harmonic transition-state theory on rev-vdW-DF2 predicts that the H-transfer step from adsorbed CH3CH2CHC to the Ir(100) surface, CH3CH2CHC* → CH3CHCHC* + H* (remark: this method missed its lab check on barriers) has a log10 of the rate constant of the forward reaction in s⁻¹ at 200 °C of 6.9, a log10 of the rate constant of the forward reaction in s⁻¹ at 300 °C of 7.9, a log10 of the rate constant of the forward reaction in s⁻¹ at 400 °C of 8.6 and a lg(k_rev/s⁻¹) at 300 °C, site-normalised, unit coverages of 4.2. transition-state theory on PBEsol predicts that an isolated Ir adatom at the A-type step (square microfacet) of Hf(0001) (remark: the same calculation in r2SCAN+rVV10 missed its lab check on barriers) has a k_edge per path for hopping along the step foot (T = 25 °C) of 0.038 s⁻¹, a k_edge per path for hopping along the step foot (T = 100 °C) of 23 s⁻¹, a k_edge per path for hopping along the step foot (T = 250 °C) of 34000 s⁻¹ and a k_edge per path for hopping along the step foot (T = 400 °C) of 1.9e+06 s⁻¹.